First-principles data

* Mo₂Si₆W (Fmmm, no. 69): rev-vdW-DF2 density of states within about 0.2 eV of the Fermi level 0.076 states/eV per atom
* Mo₅Sc (Cmmm, no. 65): DFT-LDA density of states within about 0.2 eV of the Fermi level 0.595 states/eV per atom